Formula  System  Theory  Remark  Activation barrier from the separately adsorbed reactants [eV]
reaction Ru(C6H6)(chd)* + O* → Ru(cyclo[CCHCHCHCHCH])(chd)* + OH* on Ru(0001)  chd: 1,3-cyclohexadiene  optB88-vdW//rev-vdW-DF2  the same calculation in rev-vdW-DF2 missed its lab check  1.52
reaction Ir(EtCp)* + O* → Ir(cyclo[C(CHCH3)CHCHCHCH])* + OH* on Ir(111)  -  RPBE//rev-vdW-DF2  -  1.28
reaction MoCp2Cl* + Al(CH3)3Cl* → Mo(CH3)Cp2Cl* + Al(CH3)2Cl* on Mo(110)  -  RPBE//rev-vdW-DF2  a pose with a barely broken bond is lower; close to its periodic image, so may depend on the cell's size; the barrier may be far too high, as the path may not begin at the reactant's lowest pose; only an estimate, as no saddle converged  2.66
reaction of adsorbed Al(N(CH3)2)2 with adsorbed ScCl3 to give adsorbed Al(N(CH3)2)2Cl and ScCl2 on the Al/Sc-terminated (111) surface of Al3Sc  -  optB88-vdW//rev-vdW-DF2  the same calculation in rev-vdW-DF2 missed its lab check  0.90
TiCl4* + H* -> TiCl3* + HCl* on N/Ti-terminated TiN (100)  -  optB88-vdW//rev-vdW-DF2  the same calculation in rev-vdW-DF2 missed its lab check; the saddle is only one stage's, and another may be higher; freeing the products takes more than this barrier; DFT didn't follow the whole path; a reactant or product has no intact minimum  2.12
reaction Al(CH3)2Cl2* + Cu* → Al(CH3)Cl2* + Cu(CH3)* on Al-terminated θ-CuAl2(001)  -  RPBE//rev-vdW-DF2  the surface itself rearranges  0.84
surface reaction H2O_ads + I_ads → HI_ads + OH_ads on Si-terminated tetragonal MoSi2(112)  -  optB88-vdW//rev-vdW-DF2  the same calculation in rev-vdW-DF2 missed its lab check  0.33
cyclo[CH2CHCHCHCH2CHCHCH]_ad + O_ad → cyclo[CCHCH2CHCHCHCH2CH]_ad + OH_ad on the (111) surface of Rh  -  r²SCAN+rVV10//rev-vdW-DF2  the same calculation in rev-vdW-DF2 missed its lab check; the slab's lower magnetic state isn't used  1.61
the reaction Co(acac)2* + H* → Co(acac)* + Hacac* on Co/Si-terminated CoSi(100)  Hacac: acetylacetone (enol), acac: acetylacetonate  RPBE//rev-vdW-DF2  DFT didn't follow the whole path  1.23
Rh(C2H5)(CO)2* + H* -> Rh(CO)2* + C2H6* on Al/Rh-terminated RhAl (110)  -  RPBE//rev-vdW-DF2  -  0.48
step in which adsorbed N2H4 and adsorbed Cl react to give adsorbed NH2NH and adsorbed HCl on Ni(111)  -  RPBE//rev-vdW-DF2  probably too high; only an estimate, as no saddle converged  1.39
the reaction Co(Me-amd)2* + H* → Co(Me-amd)* + HMe-amd* on Al/Co-terminated CoAl(110)  HMe-amd: N,N'-dimethylacetamidine, Me-amd: N,N'-dimethylacetamidinate  RPBE//rev-vdW-DF2  the saddle has no imaginary mode on a rigid slab; the program warned about an electronic state; the saddle is only one stage's, and another may be higher; DFT didn't follow the whole path  1.56
H transfer from NH3* to iPr-amd* to form HiPr-amd* and NH2* on Co(0001)  HiPr-amd: N,N'-diisopropylacetamidine, iPr-amd: N,N'-diisopropylacetamidinate  r²SCAN+rVV10//rev-vdW-DF2  the same calculation in rev-vdW-DF2 missed its lab check  1.04
reaction AlI* + H* → Al* + HI* on Al/Ni-terminated NiAl(110)  -  optB88-vdW//rev-vdW-DF2  the same calculation in rev-vdW-DF2 missed its lab check; only an estimate, as no saddle converged  2.15
reaction Co(Cp)* + H* → Co* + CpH* on Si-terminated CoSi2(111)  -  RPBE//rev-vdW-DF2  the saddle is only one stage's, and another may be higher; DFT didn't follow the whole path  1.97
Al(CH3)2* + WCl5* → Al(CH3)2Cl* + WCl4* on W(110)  -  rev-vdW-DF2  this method missed its lab check; close to its periodic image, so may depend on the cell's size; only an estimate, as no saddle converged; further bonds break past the saddle  0.13
reaction Al(CH3CH(CH2)CH3)3Cl* + Ti(CH3)Cl2* → Al(CH3CH(CH2)CH3)2Cl* + Ti(CH3CH(CH2)CH3)(CH3)Cl2* on Al-terminated γ-TiAl(110)  -  rev-vdW-DF2  this method missed its lab check  0.86
conversion of adsorbed Al(C2H5)2 and adsorbed IrCl(CO)3 into adsorbed Al(C2H5)2Cl and adsorbed Ir(CO)3 on Al/Ir-terminated IrAl(110)  -  rev-vdW-DF2  this method missed its lab check; only an estimate, as no saddle converged  0.09
surface reaction Ta(CH3O)5* + H* → Ta(CH3O)4* + CH3OH* on the Si-terminated TaSi2(10-12) surface  -  rev-vdW-DF2  this method missed its lab check; the saddle is only one stage's, and another may be higher; DFT didn't follow the whole path  1.60
the reaction AlH3* + CuCl* → AlH3Cl* + Cu* on Cu(111)  -  optB88-vdW//rev-vdW-DF2  the same calculation in rev-vdW-DF2 missed its lab check; a lower path, on which other bonds change too, may exist; further bonds break past the saddle  0.22
the reaction Al(N(CH3)2)2* + TiCl4* → Al(N(CH3)2)2Cl* + TiCl3* on Al-terminated Al3Ti(110)  -  optB88-vdW//rev-vdW-DF2  the same calculation in rev-vdW-DF2 missed its lab check  0.68